{"formula": "Ca4Rh intermetallic", "sg": "I41/amd, tetragonal", "xc": "r²SCAN", "volume-normalized absorption cross section of a small nanosphere in water (400–700 nm) [μm²/μm³]": 42, "volume-normalized absorption cross section of a small nanosphere in water (700–1350 nm) [μm²/μm³]": 7.3}